Compound, Space group, System, Method, Remark, Result
Al2As3Ga4Sb3, No. 156, "neutral Al vacancy (next to 3 As and 1 Sb), 36-atom cell", r²SCAN+rVV10, "doubtful: the moment doesn't fit the electron count, so bands are partly filled on this k-mesh", net spin moment of the cell 0.556 μB; largest spin moment on one atom 0.121 μB
Br2NbS2, -, "I on the Br site in a sheet, 1 in 12", r²SCAN+D3(BJ)-ATM, -, ionization energy 5.9 eV
Mg3Nb6O11, No. 164, "B on the O site (next to 1 Mg and 3 Nb), 1 in 22", optB86b-vdW, doubtful: it includes the strain energy of another functional's geometry, substitution energy 6.9 eV
BGe5N8, P1, close pair, PBEsol+D3, "doubtful: the moment doesn't fit the electron count, so bands are partly filled on this k-mesh", net spin moment of the cell 1.5 μB; largest spin moment on one atom 0.558 μB